Computed values

(001)-oriented monoclinic HfO₂ on amorphous SiO₂, Hf atom (bonded to 6 O at 2.04 to 2.17 Å; 2.1 Å from the defect's centre; 1.6 Å into the monoclinic HfO2 from the interface) at an O vacancy (charge +2; 3.4 Å into the monoclinic HfO2 from the interface) in a stack
functional: r²SCAN ΔSCF on HSE06 geometries
remark: atoms' shifts narrowly missed their lab check; one small model of the interface; atoms move off their sites; the defect has rebonded away from its first site; the frozen core made Hf's shifts 21% too large in test molecules
core-level Hf 4f binding-energy shift (relative to the same atom without the defect): 1.12 eV